Calculated properties

Sr2TaPt7P3 (I-4m2) | DFT-HSE06 | calculated band gap E_g 0.0 eV
Ir2CoGa (Fm-3m) | DFT-r2SCAN | net magnetization 0.7 Bohr magnetons per atom